DFT results

rutile GeO2 (P42/mnm) with Nb on 6.25% of the Ge sites (2.2×10²¹ cm⁻³), periodic array of neutral dopants, at the undoped r2SCAN lattice, no spin-orbit coupling / r2SCAN (remark: not checked against measurements) / spin magnetic moment per dopant atom 1 Bohr magnetons / local magnetization on Nb 0.76 Bohr magnetons / magnetic moment on the neighbours of Nb -0.05 Bohr magnetons
2H-MoTe2 (P63/mmc) substitutionally doped with vanadium to 4.1×10²⁰ cm⁻³ (3.12% of the molybdenum sites), layered bulk, neutral dopants in a periodic supercell, undoped r2SCAN+rVV10 lattice parameters, without SOC / LAK on r2SCAN+rVV10 geometries (remark: not checked against measurements) / spin magnetic moment per dopant atom 0.23 Bohr magnetons / local magnetization on V 0.11 Bohr magnetons / magnetic moment on the neighbours of V -0.03 Bohr magnetons
3C polytype of SiC (F-43m) with cadmium substituting for 3.12% of the carbon at a dopant density of 1.5×10²¹ cm⁻³, neutral dopants in a periodic supercell, undoped r2SCAN lattice parameters, without SOC / LAK on r2SCAN geometries (remark: not checked against measurements; its carriers are neither clearly free nor bound) / spin magnetic moment per dopant atom 2.23 Bohr magnetons / local magnetization on Cd 0.48 Bohr magnetons / magnetic moment on the neighbours of Cd 0.50 Bohr magnetons
3C-SiC (F-43m) with Mg on 6.25% of the Si sites (3.0×10²¹ cm⁻³), periodic array of neutral dopants, at the undoped r2SCAN lattice, no spin-orbit coupling / TASK on r2SCAN geometries (remark: not checked against measurements; its carriers are neither clearly free nor bound) / spin magnetic moment per dopant atom 2 Bohr magnetons / local magnetization on Mg 0.05 Bohr magnetons / magnetic moment on the neighbours of Mg 0.78 Bohr magnetons
heavily silicon-doped AlSb (F-43m, 1.1×10²¹ dopant atoms/cm³ on 6.25% of the aluminum sites), regular array of uncharged dopant atoms, r2SCAN+rVV10-optimized cell of the undoped host, spin-orbit effects omitted / TASK on r2SCAN geometries (remark: not checked against measurements) / spin magnetic moment per dopant atom 0.82 Bohr magnetons / local magnetization on Si 0.13 Bohr magnetons / magnetic moment on the neighbours of Si 0.21 Bohr magnetons
heavily oxygen-doped BP (F-43m, 2.7×10²¹ dopant atoms/cm³ on 6.25% of the phosphorus sites), regular array of uncharged dopant atoms, r2SCAN-optimized cell of the undoped host, site point group 3m, spin-orbit effects omitted / HSE06 on r2SCAN geometries (remark: not checked against measurements) / spin magnetic moment per dopant atom 1 Bohr magnetons / local magnetization on O 0.04 Bohr magnetons / magnetic moment on the neighbours of O 0.31 Bohr magnetons
AlN (space group P63mc) doped with 3.0×10²¹ cm⁻³ C (6.25% of the Al sublattice), neutral dopants in periodic images, cell of undoped host at r2SCAN, C_s, no SOC / TASK on r2SCAN geometries (remark: not checked against measurements) / spin magnetic moment per dopant atom 1 Bohr magnetons / local magnetization on C 0.50 Bohr magnetons / magnetic moment on the neighbours of C 0.05 Bohr magnetons
2H-phase WSe2 (P63/mmc) with 2% Re-for-W substitution (dopant concentration 3.2×10²⁰ cm⁻³), bulk van der Waals crystal, ordered neutral dopants, lattice fixed at undoped-host r2SCAN+rVV10 values, mm2 (C2v) site, without spin-orbit coupling / r2SCAN on r2SCAN+rVV10 geometries (remark: not checked against measurements; another form is close in energy, and other methods may prefer it) / spin magnetic moment per dopant atom 0.99 Bohr magnetons / local magnetization on Re 0.44 Bohr magnetons / magnetic moment on the neighbours of Re 0.07 Bohr magnetons
3C polytype of SiC (F-43m) with oxygen substituting for 6.25% of the silicon at a dopant density of 3.0×10²¹ cm⁻³, neutral dopant superlattice, r2SCAN cell parameters of the undoped host, mm2 (C_2v) symmetry at the dopant, SOC excluded / HSE06 on r2SCAN geometries (remark: not checked against measurements) / spin magnetic moment per dopant atom 2 Bohr magnetons / local magnetization on O 0.12 Bohr magnetons / magnetic moment on the neighbours of O 0.79 Bohr magnetons
F-43m GaAs containing 3.4×10²⁰ cm⁻³ of Pb_Ga defects (1.56% of Ga sites), neutral dopants in a periodic supercell, undoped r2SCAN lattice parameters, without SOC / TASK on r2SCAN geometries (remark: not checked against measurements) / spin magnetic moment per dopant atom 0.86 Bohr magnetons / local magnetization on Pb 0.14 Bohr magnetons / magnetic moment on the neighbours of Pb 0.36 Bohr magnetons
cubic BN (F-43m) with Ge on 1.56% of the N sites (1.3×10²¹ cm⁻³), periodic array of neutral dopants, at the undoped r2SCAN lattice, site symmetry 3m, no spin-orbit coupling / LAK on r2SCAN geometries (remark: not checked against measurements; another form is close in energy, and other methods may prefer it) / spin magnetic moment per dopant atom 1 Bohr magnetons / local magnetization on Ge 0.33 Bohr magnetons / magnetic moment on the neighbours of Ge 0.27 Bohr magnetons
InAlP2 (P-4m2) doped with germanium to 6.8×10²⁰ cm⁻³ (6.25% of the indium sites), ordered alloy, neutral dopants in a periodic supercell, undoped r2SCAN lattice parameters, without SOC / LAK on r2SCAN geometries (remark: not checked against measurements) / spin magnetic moment per dopant atom 1 Bohr magnetons / local magnetization on Ge 0.20 Bohr magnetons / magnetic moment on the neighbours of Ge 0.29 Bohr magnetons
InAlP2 (P-4m2) with Ge on 6.25% of the Al sites (6.8×10²⁰ cm⁻³), ordered alloy, periodic array of neutral dopants, at the undoped r2SCAN lattice, no spin-orbit coupling / TASK on r2SCAN geometries (remark: not checked against measurements) / spin magnetic moment per dopant atom 1 Bohr magnetons / local magnetization on Ge 0.21 Bohr magnetons / magnetic moment on the neighbours of Ge 0.32 Bohr magnetons
Pmc21 MgZnO2 doped with 2.6×10^21 cm^-3 Nb on Zn sites (12.5% substitution), ordered alloy, periodic neutral dopants, undoped r2SCAN lattice, site symmetry m, no SOC / LAK on r2SCAN geometries (remark: not checked against measurements; the host is distorted throughout the cell; another form is close in energy, and other methods may prefer it) / spin magnetic moment per dopant atom 1 Bohr magnetons / local magnetization on Nb 0.79 Bohr magnetons / magnetic moment on the neighbours of Nb 0.04 Bohr magnetons